MoWS3Se (Cm) | PBE+D3(BJ) | lattice parameter along the a axis: 12.37 angstrom | b lattice parameter: 3.186 angstrom | lattice parameter c: 5.516 angstrom
PtSeTe (P-3m1) | PBEsol | lattice parameter along the a axis: 3.914 angstrom | lattice parameter c: 9.868 angstrom | crystal density: 10.19 g/cm^3 | avg. NN distance r_NN: 2.610 angstrom | shortest interatomic distance: 2.556 angstrom